Computed values

We ran AM05 on MgNiO2 in P3m1 (constrained to the FeNiO2 lattice) and found that its total magnetic moment per atom is 0.5 μB per atom.